The Nᵢ-Mn_Ga associate in hexagonal GaN (charge +1, spin 2, about Cs symmetry, nucleus: Ga with 4 N at 1.94 to 1.97 Å, 3.16 Å from the atom with the most spin, mean of 2 alike) was studied in r²SCAN on HSE06 geometries (remark: a state with opposed spins is lower; not HSE06's ground state; the isotropic part lacks core polarization; in a test radical the isotropic part was over 25% off the all-electron value), where its isotropic hyperfine parameter a(⁶⁹Ga) equals 13.9 MHz and its axial hyperfine coupling constant b of ⁶⁹Ga (with A∥ = a + 2b) equals 0.70 MHz.